First-principles data

copper iron selenide (#122) (transition: Néel) was studied in r²SCAN linear response, where its Curie-Weiss temperature by linear response equals -995 K, its magnon bandwidth by linear response equals 132 meV and its magnon speed by linear response equals 54.8 km/s.
manganese oxyhydroxide (#36) was studied in r²SCAN+U, where its largest atomic moment equals 3.33 μB, its magnetisation equals 0.00 T and its lead of parallel spins over the best other order equals -64 meV per magnetic atom.
Within r2SCAN, CuAlSi2O6 (#15) is found to have a formation energy of -2.62 eV/atom.
Na2Sc2As2O (#139) was studied in r²SCAN+rVV10, where its formation energy equals -1.72 eV/atom.
Within r²SCAN+rVV10, the cesium iron oxide Cs2Fe5O9 (#164) is found to have a net magnetic moment of 0.00 μB/atom.
Within r²SCAN+rVV10, the cesium ytterbium bromide CsYb2Br5 (#140) (gap: own, wavelength: 589, thickness: 500) is found to have a computed height of the onset of absorption above the band gap of 0.09 eV, a computed Kane energy of the transition across the least direct gap of 0.08 eV, a spread of the onset of absorption between polarisations of 0.33 eV, an absorption coefficient at 589 nm of 1.34 per μm, a limiting solar efficiency of a film 500 nm thick of 28.2 % and a refractive index at 589 nm of 2.03.
Within r²SCAN+rVV10, MgMn4ZnAs4 (I-42m) is found to have a formation energy of -0.42 eV/atom.
Within r2SCAN, the titanium iridium telluride TiIr3Te6 (#163) is found to have a density of 9.61 g/cm³, an energy above competing phases of 59 meV/atom, a cohesive energy of 4.41 eV/atom and a states at Fermi level of 0.41 per eV per atom.
Within PBE, the lanthanum nickel carbide La2Ni5C3 (#127) is found to have a net magnetic moment of 0.00 μB/atom.
Mn(SeH)2 (#43) was studied in r²SCAN+rVV10, where its density equals 3.66 g/cm³, its energy above competing phases equals 68 meV/atom and its cohesive energy equals 3.05 eV/atom.
Within r2SCAN, Ni4B3 (C2/c) is found to have a computed band gap of 0.00 eV.
Within LDA, Ba2HgO2I2 (C2/m) is found to have a net magnetic moment of 0.00 μB/atom.
the thallium thulium bismuth telluride Tl5Tm2Bi3Te10 (#12) was studied in r²SCAN+rVV10, where its shear modulus equals 18 GPa and its Young's modulus equals 46 GPa.
Within r²SCAN+U, FeF6 (R-3) is found to have a computed band gap of 0.00 eV.
the lithium europium aluminum fluoride LiEuAlF6 (#163) was studied in r2SCAN (remark: the magnetic order is undecided), where its largest atomic moment equals 6.78 μB, its magnetisation equals 0.71 T and its lead of parallel spins over the best other order equals 0.0 meV per magnetic atom.
Within r2SCAN, Ac2O2S (#164) is found to have a net magnetic moment of 0.00 μB/atom.